calcium manganite [Imma, #74] was studied in r2SCAN+U, where its magnetic moment per atom equals 0.00 μB per atom.
Lu$_2$Ni$_6$B [Fm-3m, #225] was studied in DFT-PBE, where its magnetic moment per atom equals 0.00 μB per atom.
Na$_5$TlSe$_4$ [I222, #23] was studied in r2SCAN+rVV10, where its magnetic moment per atom equals 0.00 μB per atom.
Mn$_3$Ir$_2$Au [P4/mmm, #123] was studied in DFT (r2SCAN), where its magnetic moment per atom equals 0.00 μB per atom.
Within DFT (r2SCAN), Tm$_6$MnBi$_2$ [P-62m, #189] (remark: 4f moments left out) is found to have a magnetic moment per atom of 0.09 μB per atom.
RbNaSeO3 [P63mc] was studied in DFT-PBE, where its magnetic moment per atom equals 0.00 μB per atom.
BaWO3Br2 [Imm2] was studied in r2SCAN+rVV10, where its magnetic moment per atom equals 0.00 μB per atom.
Within DFT (r2SCAN), CsScSnO$_4$ [C2/m, #12] is found to have a magnetic moment per atom of 0.00 μB per atom.
Within r2SCAN+U, Cu$_3$Co$_3$O$_8$ [R-3m, #166] is found to have a magnetic moment per atom of 0.00 μB per atom.
Within DFT (r2SCAN), ReNi$_2$Ir [Pmmn, #59] is found to have a magnetic moment per atom of 0.00 μB per atom.
Within DFT (r2SCAN), Li$_3$Fe$_3$Te$_2$O$_{12}$ [P1, #1] is found to have a magnetic moment per atom of 0.00 μB per atom.
Within HSEsol, Rb$_2$AgTaS$_4$ [I-4, #82] is found to have a magnetic moment per atom of 0.00 μB per atom.
Within PBE0, ordered Cs$_{0.5}$Rb$_{0.5}$F$_2$ [I4$_1$/amd, #141] is found to have a magnetic moment per atom of 0.00 μB per atom.
ullmannite-type BiIrTe was studied in DFT (r2SCAN), where its magnetic moment per atom equals 0.00 μB per atom.
Ti$_2$VIr [Fm-3m, #225] was studied in DFT-PBE, where its magnetic moment per atom equals 0.43 μB per atom.
KPbVO$_4$ [P-1, #2] was studied in DFT (r2SCAN), where its magnetic moment per atom equals 0.00 μB per atom.